Computed values

Measurements on Si (Fd-3m) find a defect level below the conduction band of 0.62 eV (for Nb, donor, Nb implanted, junction space-charge techniques). At the G0W0@r2SCAN + r2SCAN relaxation energies level, Nb on Si's site in diamond cubic Si in Fd-3m (remark: less sure for a partly filled d or f shell; not converged with the cell's size; not checked against measurements) shows a trap level Et − Ev (+/0) of 0.52 eV.
At the ωB97M-V//ωB97X-D3(BJ) level, the dissociative attachment process e + PbS2 → S⁻ + PbS in the gas phase (remark: not checked against measurements) shows a minimum energy thermochemically required for the reaction at 0 K of -0.31 eV.
According to r2SCAN+rVV10, a Bi atom (bonded to 3 C) of gaseous triphenylbismuth (BiPh3) (molecule in vacuo) has a Bi–C bond length of 2.25 Å.
According to HSE06, Ge replacing Al next to interstitial H in wurtzite aluminum nitride in P63mc (most favourable atomic arrangement for each defect charge) (remark: the pair may not be bound; not checked against measurements) has a relaxation volume in charge state +2 with the Fermi level at the valence band maximum of 6.5 Å^3, a relaxation volume ΔV_rel of the +2 charge state, Fermi energy at the conduction band edge of 20.5 Å^3, a dΔE_f/dε for (001) in-plane biaxial strain (positive in tension), q = +2, εF = 0 at the VBM of 101 meV/% and a rate of change of formation energy with axial tensile strain, stress applied along [100] only, charge +2, electron chemical potential at the valence band maximum of 36 meV/%.
At the harmonic transition-state theory on rev-vdW-DF2 level, the decomposition of surface-bound CH2CHCH to surface-bound CHCHCH and hydrogen adatom on Cu(111) (remark: this method missed its lab check on barriers) shows a decadic logarithm of the forward rate coefficient in s⁻¹ at 200 °C of 3.4, a decadic logarithm of the forward rate coefficient in s⁻¹ at 300 °C of 5.1, a decadic logarithm of the forward rate coefficient in s⁻¹ at 400 °C of 6.3 and a log10 of the reverse rate constant in s⁻¹ at 300 °C, per site at unit coverages of 8.2.
At the RPBE//rev-vdW-DF2 level, the reaction Co(Cp)* → Co(cyclo[CCHCHCHCH])* + H* on Al/Co-terminated CoAl(110) (remark: may include the slab's own magnetism) shows an activation energy from the adsorbed reactant of 1.37 eV.
At the HSE06 level, Ir replacing Ga in indium gallium zinc oxide in R3m (remark: spin-orbit coupling matters here, and is left out; less sure for a partly filled d or f shell; a charge may not be stable; the carriers may be the host's own; the host's gap may be too narrow) shows a trap level Et − Ev (3+/2+) of 0.03 eV and a trap depth Ec − Et (3+/2+) of 3.01 eV.
According to LAK on r2SCAN geometries, a Zn atom (bonded to 5 O; 3.61 Å from the defect) at an O vacancy (charge 0; the missing O was bonded to 1 In, 1 Ga and 2 Zn; nearest metals Zn at 1.5 Å, Ga at 1.7 Å, In at 1.9 Å, Zn at 2.6 Å and Zn at 3.6 Å) in a-InGaZnO (In:Ga:Zn = 2:1:2) (remark: such values missed their lab check; a learned potential made the glass) has a ⁶⁷Zn quadrupolar coupling constant C_Q of 15.4 MHz.